t-phase Hf0.5Zr0.5O2 (space group P42/nmc) with 18.8 cation% Ce, stress-free, one quasi-random Hf13Zr13Ce6O64 cell | r2SCAN (remark: the tetragonal cell is distorted, and is tetragonal only on average) | shortest lattice parameter of the pseudocubic cell: 5.168 Å | intermediate pseudo-cubic cell parameter: 5.168 Å | longest pseudocubic lattice parameter: 5.246 Å
gaseous RhCl4⁻, triplet, anion of: rhodium tetrachloride | ωB97X-D3(BJ) | Rh Hirshfeld charge: 0.37 e | partial charge per Cl atom (Hirshfeld): -0.34 e | spin population (Hirshfeld) of the rhodium atom: 1.49 | Hirshfeld atomic spin population of each Cl: 0.13
otherwise H-saturated Ge(110), reaction Si2H6(g) → Si2H5* + H* (dissociative adsorption) at two bonded surface atoms (bare Ge and bare Ge), 1.36 nm² cell | r2SCAN+rVV10 (remark: this method missed its lab check on barriers) | energy barrier measured from the adsorbed state: 0.68 eV | energy of the transition state above the separated reactants: 0.25 eV | reverse barrier height Eb,rev: 1.94 eV | overall activation energy, largest rise from any state to a later one: 0.68 eV
low-density amorphous structure of InGaZnO4 at 4.75 grams per cubic centimetre, Zn atom (neighbours O at 1.88, 1.91 and 1.95 Å; nearest metal Ga at 2.97 Å; 4.56 Å from the defect) at an O vacancy (charge +1; the missing O was bonded to 1 In, 2 Ga and 1 Zn; nearest metals Ga at 1.9 Å, Ga at 2.1 Å, In at 2.3 Å, Zn at 2.5 Å and Ga at 2.9 Å) | r2SCAN (remark: not checked against measurements; a learned potential made the glass; the isotropic part lacks core polarization; this form is never the stable one in HSE06) | isotropic value of the ⁶⁷Zn hyperfine A tensor: 30.2 MHz | ⁶⁷Zn HFC tensor principal value of least magnitude: 29.2 MHz | intermediate-magnitude principal value of the ⁶⁷Zn hyperfine tensor: 30.0 MHz | largest-magnitude principal value of the ⁶⁷Zn hyperfine tensor: 31.3 MHz
pristine C54 TiSi2(001), N atom (bonded to 3 C, and to Ti of the surface) of intact adsorbed NMe3, coverage 0.64 per nm² | RPBE ΔSCF on r2SCAN+rVV10 geometries (remark: not checked against measurements; the thin slab distorts; the surface is metastable, as it has a lower form) | core-level N 1s binding-energy shift (relative to N bonded to 3 C in gaseous NMe3, after adding the adsorbate-free surface's work function): -0.34 eV
amorphous 4:1:1 indium-gallium-zinc oxide, In atom (bonded to 6 O; 3.84 Å from the defect) at an O vacancy holding one H (charge -1; as H on metal; the missing O was bonded to 3 In and 1 Zn; nearest metals Zn at 1.6 Å, In at 2.1 Å, In at 2.2 Å, In at 3.6 Å and In at 3.7 Å) | r2SCAN (remark: not checked against measurements; a learned potential made the glass; it may ionize in a larger cell; metals trap two of the electrons, and in HSE06 such forms are almost never as stable as charge +1; includes a lasting rearrangement of the glass; without the cell's charged background, about 0.2 eV higher per unit of positive charge; with the core hole its sign may differ) | In 1s XPS binding energy shift (initial-state approximation) referenced to the mean of all In sites in the defect-free film: -0.10 eV | initial-state ΔBE(In 1s) vs. the same atom without the defect: 0.13 eV
product complex of the gas-phase ligand exchange WOCl4 + Al(N(CH3)2)3 → WO(N(CH3)2)Cl3 + Al(N(CH3)2)2Cl, singlet | ωB97X-D3(BJ) | W-Cl bond length (bond that breaks during the reaction): 2.69 Å | W-Cl Mayer bond order (bond broken by the reaction): 0.42 | Al-N bond length (bond that breaks during the reaction): 3.63 Å | Al-N Mayer bond order (bond broken by the reaction): 0.00 | tungsten–nitrogen distance for the bond that the reaction forms: 1.92 Å | Mayer bond order of the W–N bond formed in the reaction: 1.36
indium interstitial in amorphous Al3O3N, charge +1, mean over cells' lowest sites | r2SCAN (remark: this method missed its lab check; a learned potential made the glass) | nearest-neighbour distance from In: 2.26 Å
otherwise clean silicon(001)-2×1 with one carbon atom in the nearest like top site not bonded to the site, reaction SiH2Cl* → SiH2* + Cl* (decomposition of an adsorbed fragment; the group's Cl moves to a surface Si atom that is three or more bonds from its site, and its Si atom bonds to a surface Si atom that is two bonds from its site) at the two atoms of one dimer (Si-SiH2Cl and Si-Cl), 2.36 nm² cell | transition-state theory on r2SCAN+rVV10 (remark: this method missed its lab check on barriers; a state with two lone dangling bonds may have a lower, spin-polarized form) | log10 of the rate coefficient for crossing the barrier, in s⁻¹, at 400 °C: 7.3 | log10 of the rate coefficient for crossing the barrier, in s⁻¹, at 600 °C: 8.4 | log10 of the rate coefficient for crossing the barrier, in s⁻¹, at 800 °C: 9.0 | log10 of the rate coefficient for crossing the barrier, in s⁻¹, at 1000 °C: 9.5
amorphous Al2O3 with 7.2 OH per nm², reaction O-[C3H9Si]* + MoO2Cl2 → O-MoOCl2(O[C3H9Si])* at a full inhibitor layer of hexamethyldisilazane (bound by SiMe3(NHSiMe3) + H* → SiC3H9* + SiC3H11N; 2.7 per nm²), 1.11 nm² cell | r2SCAN+rVV10 (remark: one patch of a glass that a learned potential made; the slab has a lower form) | transition-state Si-O distance of the reacting pairs, shorter of the two: 1.94 Å | longer forming-or-breaking Si-O distance at the TS: 2.01 Å | Mo–O distance between the reacting atoms in the transition state: 2.03 Å
thermal ALD of Mo on Mo(110) from MoH2(EtCp)2, then O3, then H2, doses: 10 Pa for 2 s then 100 Pa for 10 s then 100 Pa for 10 s, with 5 s purges | a mean-field microkinetic model on optB88-vdW//rev-vdW-DF2 (worse than guessing on published processes) (remark: this model missed its lab check; the precursor already loosens a ligand as it lands; the model has no sink for the precursor's carbon, so any that stays limits growth; saturation is unsure, as dense layers rebuild the surface; self-limited growth) | net growth per cycle of molybdenum at a deposition temperature of 400 °C: 1.6 atoms/nm²
amorphous Si3N4 surface with 4.3 NH2 nm⁻² and 4.3 NH nm⁻², reaction N-H* + HfCl4 → N-HfCl3* + HCl at a full inhibitor layer of trichloro(propyl)silane (bound by Si(nPr)Cl3 + H* → SiC3H7Cl2* + HCl; 2.6 per nm²), less one molecule per cell,, 1.16 nm² cell | r2SCAN+rVV10 (remark: an unconfirmed saddle; one patch of a glass that a learned potential made; the slab has a lower form) | QTAIM charge of the reacting H atom at the transition state: 0.32 e | QTAIM charge of the reacting Hf atom at the transition state: 2.46 e | QTAIM charge of the reacting Cl atom at the transition state: -0.34 e
hydrogenated amorphous silicon nitride (a-SiN:H, 20 at.% H, Si44N62H26 supercell), reaction Si-N + NH3 → Si-NH2 + H-N of one molecule with one Si-N bond, at one 1.75 Å bond picked as typical, with the attacked Si bonded to 4 N, and the leaving N to 3 Si at angles of 116° and 125° to the bond | r2SCAN on r2SCAN+rVV10 geometries (remark: barely checked against measurements; the glass is a bond-switching model; probably about 0.2 eV too low, to judge by coupled cluster on molecules; the attacked bond doesn't fully break) | transition-state energy relative to the gas-phase molecule and pristine glass: 3.14 eV | barrier to reaction from the molecule's energetically most favourable state beside the bond: 3.11 eV
wurtzite cadmium monosulfide (P6_3mc, No. 186), In_{Cd} defect | r2SCAN+rVV10 with HSE06 band edges (remark: this method missed its lab check) | most positive stable charge state: 1 e | lowest stable defect charge state: 0.00 e
wurtzite Zn0.67Mg0.33O with tin substituted on 4.17% of cation sites and a compensating cation-vacancy concentration of 4.17% of cation sites, stress-free, one quasi-random Zn28Mg16Sn2O48 cell, single domain | r2SCAN+rVV10 (remark: not checked against measurements) | e31: -0.48 C m⁻² | e15: -0.38 C m⁻² | effective piezoelectric stress coefficient e31,f of a clamped film: -2.33 C m⁻²
clean (111) surface of iridium, 0.76 nm² cell | rev-vdW-DF2//r2SCAN+rVV10 | vacuum level relative to the Fermi level: 5.77 eV
a free-standing (010) film of 6 cation layers cut from monoclinic (P21/c) HfO2, with 2 NH3 taken up on each face per 26 Å² cell | PBEsol on r2SCAN+rVV10 geometries (remark: not checked against measurements) | surface energy σ (mean of both faces, relative to the crystal and free NH3 at 0 K): 0.6 J m-2 | energy with respect to the bulk monoclinic (P21/c) phase and isolated NH3 at 0 K: 166.5 meV per cation | reaction energy per NH3 taken up by the bare film (negative if exothermic): -0.716 eV
gas-phase dissociative electron attachment e⁻ + Rh(Me-amd)(C2H4) → Rh(C2H4)⁻ + Me-amd, Me-amd: N,N'-dimethylacetamidinato | B2GP-PLYP-D3(BJ)//ωB97X-D3(BJ) (remark: not checked against measurements) | reaction threshold energy from thermochemistry at 0 K: 3.07 eV
the gas-phase ion-pair formation e⁻ + BF2I → BFI⁺ + F⁻ + e⁻ | PBE0-D3(BJ)//ωB97X-D3(BJ) (remark: not checked against measurements) | reaction threshold energy from thermochemistry at 0 K: 11.22 eV
amorphous 5:1:6 indium-gallium-zinc oxide, Zn atom (neighbours O at 1.87, 1.88 and 1.92 Å; nearest metal Zn at 3.03 Å; 2.02 Å from the defect) at an O vacancy (charge +1; the missing O was bonded to 1 In, 1 Ga and 2 Zn; nearest metals Ga at 1.7 Å, Zn at 1.8 Å, Zn at 2.0 Å, In at 2.6 Å and Zn at 3.3 Å) | LAK on r2SCAN geometries (remark: not checked against measurements; a learned potential made the glass; the isotropic part lacks core polarization; this form is never the stable one in HSE06) | isotropic value of the ⁶⁷Zn hyperfine A tensor: 2.5 MHz | ⁶⁷Zn HFC tensor principal value of least magnitude: -0.9 MHz | intermediate-magnitude principal value of the ⁶⁷Zn hyperfine tensor: -2.2 MHz | largest-magnitude principal value of the ⁶⁷Zn hyperfine tensor: 10.6 MHz
isolated neutral Ru–I atom pair, lowest electronic state found, relative to the separate atoms | scalar-relativistic ωB97M-V (remark: not checked against measurements) | interatomic potential at 0.8 Å: 652.7 eV | interatomic potential at 0.9 Å: 412.7 eV | interatomic potential at 1 Å: 267.5 eV | interatomic potential at 1.1 Å: 175.0 eV | interatomic potential at 1.2 Å: 114.1 eV | interatomic potential at 1.3 Å: 74.30 eV
pseudomorphic Ni bilayer on the Co(0001) surface | r2SCAN+rVV10 (remark: the added element's arrangement is assumed) | work function Φ: 5.0 eV
substitutional Ta atom in the top layer of Cu(110) | rev-vdW-DF2 | Δz of Ta from the topmost clean-surface atoms (positive outward): 0.13 Å | Ta displacement from the ideal lattice site: 0.13 Å | Ta–Cu NN distance: 2.56 Å | Bader charge of the tantalum atom: 0.82 e | largest atomic displacement in the host lattice: 0.04 Å
interstitial O at the coincidence interface of Si-terminated CoSi2(111) with Si-terminated 3C-SiC(111), one solute atom per 1.10 nm², matched at 9:13 surface cells, rotated by 13.9°, SiC strained by 1.5% and 1.5% | RPBE (remark: not checked against measurements; an idealized interface, with no sites tried inside the SiC) | ground-state-site segregation energy from an interstitial site in bulk CoSi2 (negative if energetically favourable): -1.71 eV
a free-standing (011) film of 8 cation layers cut from polar orthorhombic (Pca21) Hf0.5Zr0.5O2, polar axis c, Hf and Zr in alternate planes, with 1 × (O replaced by 2 F) on each face per 37 Å² cell, faces named by its polarization as cut | PBEsol on r2SCAN+rVV10 geometries (remark: not checked against measurements) | energy of the parent bulk crystal relative to the bulk monoclinic (P21/c) phase: 55.2 meV per cation
isolated neutral Kr–Re atom pair, lowest electronic state found | scalar-relativistic r2SCAN | HOMO energy at 2.4 Å: -4.21 eV | HOMO energy at 2.6 Å: -4.23 eV | HOMO energy at 2.8 Å: -4.33 eV | HOMO energy at 3 Å: -4.45 eV | HOMO energy at 3.25 Å: -4.59 eV | HOMO energy at 3.5 Å: -4.71 eV
gas-phase reaction Si(allyl)(NMe2)3 → Si(NMe2)3 + allyl | a collision-limit estimate on ωB97M(2)//PBE0-D3(BJ) (remark: not checked against measurements) | maximum possible log10 k∞ at 200 °C, k∞ in s⁻¹: -15.9 | maximum possible log10 k∞ at 300 °C, k∞ in s⁻¹: -9.7 | maximum possible log10 k∞ at 400 °C, k∞ in s⁻¹: -5.2
clean InP(110), etch step NF3(g) → F (on 1 In) + NF2 (on 1 P) (NF3 breaking its N-F bond), 1.47 nm² cell | rev-vdW-DF2//r2SCAN+rVV10 (remark: not checked against measurements) | energy barrier from the adsorbed state: 0.05 eV | ΔETS (relative to the separated reactants): -0.11 eV | transition-state energy relative to the final state, ETS − EFS: 1.94 eV | overall energy barrier (largest energy rise from any state to any later state): 0.05 eV
an isolated pair of neutral Mg and Si atoms, lowest electronic state found, head-on collision, by centre-of-mass energy | scalar-relativistic PBE0 (remark: not checked against measurements) | minimum internuclear distance at a collision energy of 1 eV: 1.914 Å | minimum internuclear distance at a collision energy of 3 eV: 1.759 Å | minimum internuclear distance at a collision energy of 10 eV: 1.476 Å | minimum internuclear distance at a collision energy of 30 eV: 1.123 Å | minimum internuclear distance at a collision energy of 100 eV: 0.808 Å | minimum internuclear distance at a collision energy of 300 eV: 0.592 Å
β-gallium sesquioxide, F_{O}-V_{O} complex, in its lowest form at each charge | HSE06 (remark: not checked against measurements) | shift of the defect formation energy on -1.5% hydrostatic volume change, q = +1, Fermi level pinned at the valence band maximum: -34 meV | shift of the defect formation energy on +1.5% hydrostatic volume change, q = +1, Fermi level pinned at the valence band maximum: 22 meV | formation energy at -2% (001) biaxial strain relative to the unstrained crystal, charge state +1, Fermi level at the valence band maximum: -197 meV | formation energy at +2% (001) biaxial strain relative to the unstrained crystal, charge state +1, Fermi level at the valence band maximum: 242 meV | ΔE^f (q = +1, EF = Ev, σ ∥ [100], ε = -1%): 31 meV | ΔE^f (q = +1, EF = Ev, σ ∥ [100], ε = +1%): -37 meV
gas-phase dissociative electron attachment e⁻ + MoCpMe(CO)3 → MoCp(CO)3 + CH3⁻ | PBE0-D3(BJ)//ωB97X-D3(BJ) (remark: not checked against measurements) | reaction threshold energy from thermochemistry at 0 K: 1.94 eV
the reaction PF2* → PF* + F* on Si-terminated hexagonal MoSi2(10-11) | RPBE//rev-vdW-DF2 (remark: the surface itself rearranges) | barrier height from the adsorbed reactant to the transition state: 0.73 eV